DD-PBE0 on HSE06 geometries predicts that Te on Si's site in diamond cubic Si (space group Fd-3m) (charge +1, spin 1/2, about Td symmetry, nucleus: Si with 4 Si at 2.36 Å, 4.49 Å from the atom with the most spin, mean of 6 alike) (remark: probably depends on the cell's size; sensitive to the k-mesh) has a net spin on the atom (in its Voronoi cell) of 0.002 electrons.
HSE06 gives W on In's site next to a vacancy of Zn in InGaZnO4 (space group P2/m) (Ga and Zn ordered in rows, charge +2, spin 1/2, on the In site with 6 O at a mean 2.19 Å, about C1 symmetry, nucleus: W with 7 O at 1.80 to 2.38 Å, part of the defect, 4.26 Å from the atom with the most spin) (remark: not fully relaxed) a net spin on the atom (in its Voronoi cell) of 0.000 electrons.
PBEsol on HSE06 geometries gives interstitial Co in monoclinic HfO2 (space group P21/c) (charge +3, spin 1, about Ci symmetry, nucleus: Hf with 7 O at 2.02 to 2.22 Å and 1 Co at 2.59 Å, 2.59 Å from the atom with the most spin, mean of 2 alike) (remark: another electronic state than HSE06's) a net spin on the atom (in its Voronoi cell) of -0.004 electrons.
HSE06 predicts that the (P_Si–F_C) defect complex in 4H-carborundum (space group No. 186) (4H polytype, charge +1, spin 1/2, on the hexagonal site of Si and the quasi-cubic site of C, about C1 symmetry, nucleus: P with 3 C at 1.84 to 1.87 Å, part of the defect, 3.23 Å from the atom with the most spin) has a net spin on the atom (in its Voronoi cell) of 0.083 electrons, a net s spin on the atom (in its PAW sphere) of 0.027 electrons, a net p spin on the atom (in its PAW sphere) of 0.038 electrons and a net d spin on the atom (in its PAW sphere) of 0.002 electrons.
PBEsol on HSE06 geometries predicts that the (V_O–N_O) defect complex in monoclinic zirconium(IV) oxide (charge 0, spin 1/2, on the O site with 4 Zr at a mean 2.21 Å and the O site with 3 Zr at a mean 2.09 Å, about C1 symmetry, nucleus: Zr with 5 O at 2.09 to 2.18 Å and 1 N at 2.12 Å, 4.14 Å from the atom with the most spin) has a net spin on the atom (in its Voronoi cell) of 0.173 electrons.
PBEsol on HSE06 geometries predicts that the (H_i–Al_Si) defect complex in α-quartz silicon(IV) oxide (charge -1, spin 1/2, about C1 symmetry, nucleus: Si with 4 O at 1.57 to 1.63 Å, 3.52 Å from the atom with the most spin) (remark: this charge is never the stable one) has a net spin on the atom (in its Voronoi cell) of 0.004 electrons.
HSE06 gives the point defect V_La in A-type lanthanum sesquioxide (charge 0, spin 1/2, about C1 symmetry, nucleus: La with 7 O at 2.28 to 2.81 Å, 4.03 Å from the atom with the most spin) (remark: a lower, rearranged state exists; the state is in doubt) a net spin on the atom (in its Voronoi cell) of -0.001 electrons and a net d spin on the atom (in its PAW sphere) of -0.001 electrons.
r²SCAN on HSE06 geometries gives the (V_N–P_Si) defect complex in β-trisilicon tetranitride (charge +1, spin 1/2, on the N site with 3 Si at a mean 1.74 Å, about C1 symmetry, nucleus: Si with 4 N at 1.73 Å, 5.89 Å from the atom with the most spin) (remark: this charge is never the stable one) a net spin on the atom (in its Voronoi cell) of 0.008 electrons.
r²SCAN on HSE06 geometries gives the point defect V_Si in sinoite (disilicon dinitride oxide) (charge -3, spin 1/2, about C1 symmetry, nucleus: Si with 2 O at 1.67 Å and 2 N at 1.67 to 1.74 Å, part of the defect, 1.67 Å from the atom with the most spin) a net spin on the atom (in its Voronoi cell) of 0.007 electrons.
DD-PBE0 on HSE06 geometries gives a vacancy of Hf next to a vacancy of O in HfSiO4 (space group I41/amd) (charge -3, spin 1/2, about Cs symmetry, nucleus: Hf with 7 O at 1.97 to 2.28 Å, 3.11 Å from the atom with the most spin) a net spin on the atom (in its Voronoi cell) of 0.042 electrons.
HSE06 predicts that the (V_Si–B_Ge) defect complex in zinc-blende SiGe (an ordered alloy, charge 0, spin 1/2, about Cs symmetry, nucleus: Ge with 3 Si at 2.39 to 2.40 Å, with the most spin) has a net spin on the atom (in its Voronoi cell) of 0.452 electrons, a net s spin on the atom (in its PAW sphere) of 0.046 electrons, a net p spin on the atom (in its PAW sphere) of 0.204 electrons and a net d spin on the atom (in its PAW sphere) of -0.001 electrons.
HSE06 predicts that the point defect V_Sn in rutile tin(IV) oxide (charge -3, spin 1/2, about C1 symmetry, nucleus: Sn with 6 O at 2.06 to 2.07 Å, 3.56 Å from the atom with the most spin) has a net spin on the atom (in its Voronoi cell) of -0.001 electrons, a net s spin on the atom (in its PAW sphere) of -0.001 electrons and a net p spin on the atom (in its PAW sphere) of -0.001 electrons.